Simulation summary

1. [Ag(C3H4N2)(OH)] in water, linear, singlet, ligand bound by 1 ring N, protonated at ring N; ligand, in any protonation state: imidazole: B3LYP-D4/C-PCM with no outer waters bond length d(Ag–N) to the ligand's ring donor atom 2.095 angstrom, Ag–OH distance 2.071 angstrom